[HISS] La2CuAl7 (space group P4mm) (remark: doubtful: the average over energy may be far from the value at the Fermi level itself, and can even change the other way): density of states within about 0.2 eV of the Fermi level = 0.294 states/eV per atom
[r2SCAN] SiSn (space group P3m1), +2.4% (10-10) biaxial strain: density of states within about 0.2 eV of the Fermi level = 0.132 states/eV per atom, Drude plasma energy (mean over directions) = 1.785 eV, resistivity times mean free path, ρλ (mean over directions) = 90.02 10⁻¹⁶ Ω m², energy relative to the unstrained cell = 10.58 meV/atom, mean in-plane stress, positive in tension = 2.622 GPa
[r²SCAN+SOC] ScPdCuGe2 (space group I-4m2): density of states within about 0.2 eV of the Fermi level = 0.337 states/eV per atom
[PBEsol+D3] HgBiAs (space group R3m), constrained to the HgSbAs lattice: density of states within about 0.2 eV of the Fermi level = 0.363 states/eV per atom, mean Fermi velocity = 8.001 10⁵ m/s
[r2SCAN] La2InCu (space group Fm-3m), constrained to the La2AgCu lattice: density of states within about 0.2 eV of the Fermi level = 0.986 states/eV per atom, mean Fermi velocity = 2.764 10⁵ m/s
[r2SCAN] LiAgCu (space group Imm2): density of states within about 0.2 eV of the Fermi level = 0.258 states/eV per atom, Drude plasma energy (mean over directions) = 7.337 eV, resistivity times mean free path, ρλ (mean over directions) = 9.909 10⁻¹⁶ Ω m²
[vdW-DF3-opt2] Mg3AuZn2 (space group P4/mmm): density of states within about 0.2 eV of the Fermi level = 0.300 states/eV per atom
[r²SCAN+D3(BJ)-ATM+SOC] Sr2Rh3Sn (space group R-3m): density of states within about 0.2 eV of the Fermi level = 0.536 states/eV per atom
[MS2] TaRu2Co (space group P4/mmm): density of states within about 0.2 eV of the Fermi level = 0.989 states/eV per atom, mean Fermi velocity = 4.150 10⁵ m/s
[r²SCAN+SOC] HfTiVN3 (space group P3m1), +1.6% (0001) biaxial strain: density of states within about 0.2 eV of the Fermi level = 0.508 states/eV per atom, energy relative to the unstrained cell = 6.756 meV/atom, mean in-plane stress, positive in tension = 6.751 GPa
[r2SCAN] Si2Sn (space group P4/nmm): density of states within about 0.2 eV of the Fermi level = 0.276 states/eV per atom
[r²SCAN+SOC] Sr2Ir2InSi (space group P4mm): density of states within about 0.2 eV of the Fermi level = 0.457 states/eV per atom
[vdW-DF3-opt2] FeGaGe (space group F-43m): density of states within about 0.2 eV of the Fermi level = 0.865 states/eV per atom, mean Fermi velocity = 4.203 10⁵ m/s
[HSE12s] PdPtNi2Ge2 (space group P4mm): density of states within about 0.2 eV of the Fermi level = 0.137 states/eV per atom
[LDA (VWN)] Ti2Mo (space group I4/mmm): density of states within about 0.2 eV of the Fermi level = 1.667 states/eV per atom, mean Fermi velocity = 2.541 10⁵ m/s
[LDA] A15 V3Ga, -3% (001) biaxial strain: density of states within about 0.2 eV of the Fermi level = 1.328 states/eV per atom, energy relative to the unstrained cell = 12.83 meV/atom, mean in-plane stress, positive in tension = -7.567 GPa
[optB86b-vdW] CuAu (space group P6/mmm): density of states within about 0.2 eV of the Fermi level = 0.318 states/eV per atom
[LDA] CaIrAu (space group Imma): density of states within about 0.2 eV of the Fermi level = 0.780 states/eV per atom
[vdW-DF2] LaZr2Ir2 (space group I4/mmm), constrained to the LaTa2Ir2 lattice: density of states within about 0.2 eV of the Fermi level = 0.753 states/eV per atom
[r2SCAN] ScNb2Mn3 (space group P4/mmm) (remark: doubtful: the run may have ended in a false, metastable or unconverged electronic or spin state): density of states within about 0.2 eV of the Fermi level = 0.685 states/eV per atom, spin polarisation near the Fermi level = -63.94 %, largest spin moment on one atom = 2.787 μB
[PBEsol] SrYSi (space group I4/mmm), on the lattice of SrYGa: density of states within about 0.2 eV of the Fermi level = 0.871 states/eV per atom, Drude plasma energy (mean over directions) = 2.048 eV, Drude plasma energy (in the basal plane) = 2.117 eV, Drude plasma energy (along c) = 1.902 eV, resistivity times mean free path, ρλ (mean over directions) = 28.79 10⁻¹⁶ Ω m², resistivity times mean free path, ρλ (in the basal plane) = 27.97 10⁻¹⁶ Ω m²
[HSE06] SrCu3Si2 (space group P6/mmm), on the lattice of SrPt3Si2: density of states within about 0.2 eV of the Fermi level = 0.394 states/eV per atom
[PBEsol] Nb2C (space group P-3m1): density of states within about 0.2 eV of the Fermi level = 0.491 states/eV per atom, mean Fermi velocity = 2.945 10⁵ m/s
[PBEsol] Mo5W3 (space group P4/mmm): density of states within about 0.2 eV of the Fermi level = 0.502 states/eV per atom